Calculated properties

We ran rev-vdW-DF2//r²SCAN+rVV10 on the reaction CH3* + H* → CH4(g) (recombinative desorption) at two bonded surface atoms (Si-CH3 and C-H) on 4H-SiC(11-20), otherwise H-terminated (1.07 nm² slab cell) (remark: r2SCAN+rVV10 missed its lab check on barriers) and found that its activation energy is 3.35 eV and its reverse activation energy from the adsorbed products is 0.95 eV. We ran HSE06-D3(BJ)//r²SCAN+rVV10 on the reaction Ge2H6(g) + H* → GeH3* + GeH4(g) (exchange with a surface group; the molecule's Ge atom gives one of its own H atoms to the leaving group, and takes the surface's) at a surface Si atom on H-terminated Si(001)-(2×1) under +1.5% biaxial strain (2.44 nm² slab cell) (remark: not checked against measurements) and found that its activation barrier relative to the adsorbed state is 1.71 eV, its relative energy of the transition state (zero = separated reactants) is 1.15 eV, its reverse activation energy from the adsorbed products is 1.74 eV and its overall energy barrier including desorption (largest rise from any state to a later one) is 1.71 eV. When the reaction N-H* + HfCl4 → N-HfCl3* + HCl (first ligand exchange) on θ-TaN(0001), with a full layer of NH in the places of the next N (0.89 nm² slab cell) is calculated with RPBE//r²SCAN+rVV10 (remark: r2SCAN+rVV10 missed its lab check on barriers; its electronic state is in doubt), the activation barrier relative to the adsorbed state is 0.46 eV, the relative energy of the transition state (zero = separated reactants) is 1.08 eV, the reverse activation energy from the adsorbed products is 0.81 eV and the overall energy barrier including desorption (largest rise from any state to a later one) is 1.08 eV. We ran rev-vdW-DF2//r²SCAN+rVV10 on the etch step *NH2 + *NH → *N + NH3(g) (NH3 forming from NH2 and a neighbouring NH; once the site has reacted with 3 HF) on bare (10-10)-oriented GaN substrate (periodic slab with a lateral area of 0.99 nm²) (remark: not checked against measurements; the initial surface may have a lower form) and found that its activation energy is 2.93 eV and its reverse activation energy relative to the adsorbed products is 0.62 eV.